DFT (PBEsol) predicts that Ni2Co7 in Immm (-1% isotropic strain within the (100) plane) has a magnetic moment of 1.4 μB/atom.

DFT (PBEsol) gives graţianite (MnBi2S4) (magnetic ordering: ferromagnetic) a magnetic moment of 0.7 μB/atom.